Calculated properties

formula; space group; system; theory; remark; result
Co(tmeda)Cl2 adsorbed on Co/Si-terminated CoSi(100) precovered with 2.6 N(CH3)2 per nm²; -; 1.56 nm² cell, tmeda: tetramethylethylenediamine; rev-vdW-DF2; "this method missed its lab check on clean surfaces; an adsorbed state may be short-lived"; "adsorption energy (negative if bound) -2.24 eV; change in adsorption energy from the clean surface (positive if weaker) 1.47 eV"
a shorted capacitor of wurtzite Al0.67Sc0.33N (0001) between Mo(110) electrodes; -; 8 cation planes thick, ordered alloy with zigzag chains of the rarer cation, bcc Mo strained to fit the film, abrupt single-domain model, with Al in place of all the outermost cations at its top interface; PBEsol on r2SCAN+rVV10 geometries; not checked against measurements; "difference between the polarities in the two interfaces' mean electron barrier (polarized up minus down) -0.07 eV; energy difference between the polarities (polarized up minus down) 0.03 J/m²"
ZrSiO4; No. 141; P atom occupying a Si lattice site (P_{Si}), net spin 1 μB at charge -2 and 0 μB at charge -3, in a metastable form at charge -2; HSE06; "it has rearranged away from the named sites; one charge is never the lowest (negative U); such energies were too low in their lab check"; "vertical photoionization energy (electron release from charge -3) 2.92 eV; vertical emission energy if radiative (hole capture at charge -3) 3.54 eV"
CHNH on η2-CuAl(001), Al/Cu termination, axes chosen so that b < c < a; -; -; rev-vdW-DF2; -; "shortest bond from adsorbate C to surface Al 2.02 Å; shortest bond from adsorbate N to surface Al 1.96 Å; C-H bond length within the adsorbate 1.10 Å; C-N bond length within the adsorbate 1.31 Å; N-H bond length within the adsorbate 1.03 Å"
N2H4* → NH2NH* + H* on Mo(321) precovered with 2.7 CH2CHCH2/nm²; -; 1.11 nm² cell; RPBE//rev-vdW-DF2; "not checked against measurements; the layer rearranges into a higher form than its reference, and a lower one may exist"; reaction energy (each species adsorbed separately) -0.83 eV
an O vacancy near the interface of HfO2 on In-terminated InP(001); -; 3.3 Å into the amorphous HfO2 from interface 1, the upper cation-terminated (001) face of InP against HfO2, at a site bonded to 4 Hf; TASK; "one site in one model; not converged with the cell's size; a lower structure may be missing; the same calculation in HSE06 missed its lab check"; effective correlation energy U (charge +1) -3.10 eV
wurtzite AlN with Zr on 6.25% of the cation sites and compensating vacancies on 2.08% of the cation sites; -; (0001) film at -2% biaxial strain, one quasi-random Al44Zr3N48 cell, lowest unconstrained path found for polarization reversal in 48 formula units; r²SCAN; not checked against measurements; switching barrier 74.5 meV per formula unit
Ni3Si; Pm-3m; dissolved Ru, rich limits set by the pure elements or spontaneous vacancies, ignoring other compounds; r²SCAN; "not checked against measurements; this route is in doubt"; "equilibrium activation energy of diffusion as an interstitial, from its most stable site (Ni-rich) 4.81 eV; equilibrium activation energy of diffusion as an interstitial, from its most stable site (Si-rich) 5.39 eV"